{"formula": "Ge1 Si2 Sn3", "sg": "Cm", "case": "neutral point defect Sn_Ge (next to 1 Si and 3 Sn), 36-atom supercell, referenced to the pure elements", "xc": "PBEsol", "formation energy [eV]": 0.18}
{"formula": "Ge4 Si1 Sn1", "sg": "Cm", "case": "neutral point defect Sn_Ge (site 8 of 8), 36-atom supercell, referenced to the pure elements", "xc": "LDA", "formation energy [eV]": 0.17}
{"formula": "Heusler ZrAu2In", "sg": "Fm-3m", "case": "neutral Au vacancy, 32-atom cell, from the pure elements", "xc": "HSE06", "remark": "doubtful: it includes the strain energy of another functional's geometry", "formation energy [eV]": 0.88}
{"formula": "Cu1 Mo4 Nb1 Pt2", "sg": "P4̄m2", "case": "neutral point defect Nb_Pt, 32-atom supercell, referenced to the pure elements", "xc": "r²SCAN", "formation energy [eV]": 1.09}
{"formula": "Bi2 Li1 O6 Ru1", "sg": "P2₁/c", "case": "neutral point defect V_Li, 40-atom supercell, referenced to the pure elements", "xc": "vdW-DF2", "remark": "not the ground state; doubtful: it includes the strain energy of another functional's geometry", "formation energy [eV]": 4.33}
{"formula": "Au9 Pd1 Pt2", "sg": "P4/mmm", "case": "neutral point defect Au_Pt, 24-atom supercell, referenced to the pure elements", "xc": "r²SCAN", "formation energy [eV]": -0.25}
{"formula": "chromium selenide bromide", "sg": "P3m1", "case": "neutral point defect V_Cr, 27-atom supercell, referenced to the pure elements", "xc": "PET-OMat-S (machine-learned potential)", "remark": "doubtful: it includes the strain energy of another functional's geometry", "formation energy [eV]": 2.23}
{"formula": "Au4 Ca3 Zn7", "sg": "P1̄", "case": "neutral point defect Zn_Au (5-fold site), 28-atom supercell, referenced to the pure elements", "xc": "BEEF-vdW", "remark": "doubtful: it includes the strain energy of another functional's geometry", "formation energy [eV]": 0.76}
{"formula": "As1 Cl1 Se1", "sg": "C2/m", "case": "neutral point defect As_Se, 36-atom supercell, referenced to the pure elements", "xc": "LDA", "remark": "doubtful: it includes the strain energy of another functional's geometry", "formation energy [eV]": 1.13}
{"formula": "ordered AlP₀.₈As₀.₂", "sg": "Cm", "case": "neutral point defect V_Al (site 1 of 5), 50-atom supercell, referenced to the pure elements", "xc": "SevenNet-l3i5 (machine-learned potential)", "formation energy [eV]": 2.84}
{"formula": "monoclinic lanthanum orthophosphate", "case": "neutral point defect Hᵢ, 24-atom supercell, referenced to the pure elements", "xc": "PBEsol", "formation energy [eV]": 3.12}
{"formula": "Cu1 Nb2 Sn1", "sg": "P4/mmm", "case": "neutral point defect V_Cu, 32-atom supercell, referenced to the pure elements", "xc": "PBEsol+SOC", "remark": "doubtful: it includes the strain energy of another functional's geometry", "formation energy [eV]": 1.75}